Calculated properties

| compound | symmetry | theory | HSE06 direct–fundamental gap difference including SOC [eV] | HSE06 band gap reduction due to spin-orbit coupling [eV] |
|---|---|---|---|---|
| LiPb₂InS₄ | No. 12 | HSE06 with spin-orbit coupling | 0.26 | 0.11 |
| Pd₂HgP₂S₂ | No. 14 | HSE06 with spin-orbit coupling | 0.51 | -0.03 |
| Sb₂Se₃ | No. 186 | HSE06 with spin-orbit coupling | 0.00 | 0.02 |
| ordered ReSe₀.₅S₁.₅ | No. 2 | HSE06 with spin-orbit coupling | 0.00 | 0.21 |
| Tl₂SnS₃ | No. 12 | HSE06 with spin-orbit coupling | 0.28 | 0.24 |